a bilayer of H-WSeTe (Se-W-Te from the bottom) in AbA AbA stacking, sites lettered from the bottom, anions in capitals; HSE06-D3(BJ) on r2SCAN+rVV10 geometries (remark: not checked against measurements); ΔV (top vacuum − bottom vacuum): 1464.8 mV
Si dangling bond (backed by three O) with added S near the interface of SiO2 on Si0.75Ge0.25(001) strained to Si, in the amorphous SiO2, 3.6 Å away from interface 2; HSE (remark: one site in one model; shallow levels aren't counted; a lower structure may be missing); stable charge state at the VBM of Si0.75Ge0.25: 0.00 e; charge state with the lowest formation energy for E_F at the CBM of Si0.75Ge0.25: -1 e
amorphous In-Ga-Zn oxide (In:Ga:Zn = 1:3:2), O atom (neighbours Ga at 1.81 Å (which has 4 O), Zn at 1.89 Å (4 O), In at 2.17 Å (5 O)), defect-free, quenched sample 7, 1 eV broadening, energy scale calibrated to ZnO's measured peak; r2SCAN with half a core hole (remark: not checked against measurements; a learned potential made the glass); O K-edge peak absorption cross section (single peak): 1.22 Mb
amorphous-phase InGaZnO4, Zn atom (bonded to 4 O; 3.91 Å from the defect) at interstitial H (charge -1; as H on metal; nearest metals In at 1.8 Å, In at 2.2 Å, Zn at 2.4 Å, Ga at 3.1 Å and Ga at 3.3 Å); r²SCAN (remark: such values missed their lab check; a learned potential made the glass; usually not the lowest form at this charge; includes a lasting rearrangement of the glass); QCC C_Q for Zn-67: 25.0 MHz; EFG tensor asymmetry: 0.57
SnSSe/HfSe2 heterobilayer (SnSSe on top, Se-Sn-S from the bottom) with the top layer slid 1/6 of the long cell diagonal from AbC CaB stacking, site labels read bottom to top with capitals for anions, layers strained to one common lattice, AbC AbC stacking at 1/3; r2SCAN+rVV10 (remark: not checked against measurements); interlayer sliding energy measured from the AbC AbC registry: 48.54 meV per unit cell; vertical separation between the closest atomic planes of neighboring layers: 3.517 Å; ΔV (top vacuum − bottom vacuum): -253.3 mV
monoclinic HfO2, Cu-Si pair (Cu_i–Si_Hf), charge +2, spin 1/2, about C1 symmetry, nucleus: Si with 5 O at 1.65 to 1.84 Å and 1 Cu at 2.52 Å, part of the defect, 2.52 Å from the atom with the most spin; r2SCAN on HSE06 geometries (remark: the isotropic part lacks core polarization); isotropic HFCC of ²⁹Si: 8.15 MHz; axial spin-dipolar term b of the ²⁹Si A-tensor (A∥ = a_iso + 2b): -0.49 MHz
reaction Ir(EtCp)(chd)* + H* → Ir(chd)* + EtCpH* on Ir(211), EtCpH: 1-ethylcyclopentadiene, chd: 1,3-cyclohexadiene; r2SCAN+rVV10//rev-vdW-DF2 (remark: this method puts whole depositions too far uphill; an adsorbate's ring lies on the surface, and has nearly left its metal); ΔE_rxn (species adsorbed separately): -1.08 eV
HF-induced splitting of Si(OH)3-N(CH3)SiH3 (SiCN model cluster) at its Si–N bond under aqueous conditions, extra explicit waters: 3, etchant: 1 M, mechanism: associative; ωB97M-V/SMD//B3LYP-D4 (remark: this method missed its lab check; ωB97M-V's Si-N barriers are far below those from measured etch rates); Gibbs energy of activation at 25 °C taken as the largest increase from the reactants or any preceding minimum: 36.5 kJ/mol; base-10 logarithm of the per-bond Eyring rate in s⁻¹ at 25 °C and an etchant concentration of 1 mol L⁻¹: 6.4; decimal logarithm of the second-order Eyring rate coefficient per bond in dm³ mol⁻¹ s⁻¹ at 25 °C and infinite dilution: 6.4